Calculated properties

r2SCAN+rVV10//rev-vdW-DF2 run on scission of surface-bound Ru(C2H5)(CO) into surface-bound Ru(C2H5) and CO on Ru(10-15) (remark: the same calculation in rev-vdW-DF2 missed its lab check) finished: activation energy from the adsorbed reactant = 0.13 eV
r2SCAN+rVV10//rev-vdW-DF2 run on SiH2F* → SiH2* + F* on Mo(110) (remark: the same calculation in rev-vdW-DF2 missed its lab check) finished: activation energy from the adsorbed reactant = 0.86 eV